DFT results

At the PBE0-D3(BJ)//ωB97X-D3(BJ) level, gaseous Ni((CH3)3CNH)(acac) (acac: acetylacetonate) (remark: the singlet is spin-contaminated, so the true gap may be twice this) shows an energy of the singlet relative to the triplet of 30.9 kJ/mol.

At the PW6B95-D3(BJ)//ωB97X-D3(BJ) level, gaseous Mo(NH2NH)Br3 (remark: the singlet is spin-contaminated, so the true gap may be twice this) shows an energy of the singlet relative to the triplet of 30.4 kJ/mol.

At the PW6B95-D3(BJ)//ωB97X-D3(BJ) level, gaseous Ni(OOH)Cp (remark: the singlet is spin-contaminated, so the true gap may be twice this) shows an energy of the singlet relative to the triplet of 27.3 kJ/mol.

At the PBE0-D3(BJ)//ωB97X-D3(BJ) level, gaseous RhO(acac)(cod) (acac: acetylacetonate, cod: 1,5-cyclooctadiene) (remark: the singlet is spin-contaminated, so the true gap may be twice this) shows an energy of the singlet relative to the triplet of 20.7 kJ/mol.